Al$_2$TeSe (R3m), nanosheet, 1 layer thick by HSE06 (remark: doubtful) -> ionisation energy 5.66 eV
Ga$_3$PAsSb(11$\bar{2}$0) surface (P3m1), 4.1 Å thick by PBEsol -> ionisation energy 5.14 eV
Li$_2$ScBiS$_4$(010) surface (C2/m), 5.7 Å thick by PBEsol -> ionisation energy 4.97 eV
Sn$_2$SSe$_3$ (Pc), nanosheet, N = 2 layers by HSE06@PBE (remark: doubtful) -> ionisation energy 6.46 eV
Na$_2$Te(111) surface (Fm$\bar{3}$m), 12.3 Å thick by r2SCAN -> ionisation energy 4.29 eV
GeSb2Te4, Bi substituting for Sb (site 1 of 2) in a sheet, 1 in 8 by WC (remark: doubtful) -> ionisation energy 4.59 eV
MgZnO$_2$(010) surface (C2/m), 4.5 Å thick by vdW-DF-cx -> ionisation energy 4.04 eV
B$_2$NP(11$\bar{2}$0) surface (R3m), 8.7 Å thick by HSEsol -> ionisation energy 5.33 eV
t-HfO$_2$(100) surface, 9.0 Å thick by LDA -> ionisation energy 5.34 eV
monoclinic LaTaO$_4$(001) surface (P2$_1$/c), 11.5 Å thick by PBEsol -> ionisation energy 5.69 eV
zinc-blende AlP (F-43m), (110) surface, 11.7 Å film by revPBE+D3(BJ) -> ionisation energy 5.66 eV
BAs (P-6m2), sheet, 3 layers by PBE -> ionisation energy 4.89 eV
WMoTe$_4$ (Cm), nanosheet, 1 layer thick by PBEsol -> ionisation energy 4.78 eV
Si$_4$H, nanosheet, F-terminated in place of the outermost H by optB86b-vdW -> ionisation energy 6.80 eV
Pb$_5$SnSe$_6$(010) surface (C2/m), 12.9 Å thick by PBEsol -> ionisation energy 4.37 eV
In$_2$AlP$_3$(010) surface (Cc), 3.5 Å thick by r2SCAN+D3(BJ) -> ionisation energy 5.74 eV